Computed values

When La2PtTe (P6_3/mmc) is calculated with r²SCAN+rVV10, the ε″ (interband, 0.5 eV) is 73, the ε″ (interband, 0.75 eV) is 24, the ε″ (interband, 1 eV) is 12, the ε″ (interband, 1.25 eV) is 13, the ε″ (interband, 1.5 eV) is 10 and the ε″ (interband, 2 eV) is 7.3.

We ran r2SCAN on Ca2Pd3AuGa4 (P-4m2) and found that its Re(ε) at 633 nm is -15 and its imaginary permittivity ε″ at 633 nm is 11.